vdW-DF-cx predicts that Ru substituting for Ir in SrIr2 (Fd-3m) (1 in 16) (remark: doubtful: it includes the strain energy of another functional's geometry) has a ΔE_sub of 0.81 eV.
HSE06@PBE gives rubidium auride (Pm3̄m) a calculated minimum direct band gap of 2.024 eV.
DFT (PBEsol) gives the neutral In vacancy (site 3 of 4) in In₄AlAs₂Sb₃ (Cm) (30 atoms/cell) (remark: doubtful: the moment doesn't fit the electron count, so bands are partly filled on this k-mesh) a calculated gap between the highest occupied and lowest unoccupied levels of 0.000 eV.
PBE+D3 predicts that neutral Se on the Bi site (site 2 of 3) in BiSbSe₂ (P3m1) (36 atoms/cell) has a calculated gap between the highest occupied and lowest unoccupied levels of 0.000 eV.
revTPSS gives Pd₃Pt₂NiSiGe₂ (Pm) (remark: doubtful: it includes the strain energy of another functional's geometry) a formation energy per atom of -0.59 eV per atom.
r2SCAN meta-GGA predicts that the (110) surface of AlSb (F-43m) (6.5 Å film) (remark: doubtful: it includes the strain energy of another functional's geometry) has an E_surf of 0.69 J/m².
DFT (PBE) predicts that the (0001) surface of beta-Ge3N4 (P63/m) (4.7 Å film) has a mean nearest-neighbour distance of 1.802 Å, a film thickness (nucleus to nucleus) of 3.827 Å and a minimum interatomic distance of 1.744 Å.
PBE+D3(BJ) gives a sheet of HfPtSSe3 (Pm) (1 layer) a calculated bandgap of 0.61 eV.